Simulation summary

Crystal, Symmetry, System, Theory, Result
Si₈C₂Sn₅Ge, I-42m, -, r2SCAN, calculated band gap 0.00 eV
In₃Ga₄PAs₆, Cm, "Ge(As) defect (site 5 of 6), 8.33% Ge", PBEsol+D3(BJ), calculated gap between filled and empty levels 0.000 eV
V₄CrIr₅, P4/mmm, -, PET-OMat-S (machine-learned potential), shear modulus (Hill average) 123.7 GPa; Young's modulus (Hill average) 318.2 GPa; elastic constant C11 448.9 GPa; elastic constant C12 84.77 GPa; elastic constant C13 198.6 GPa; elastic constant C33 374.8 GPa
Ba₂IrAgC, P4/mmm, "Ir(Ag)⁰ defect, 30-atom cell", HSE06, density of states within about 0.4 eV of the Fermi level 0.293 states/eV per atom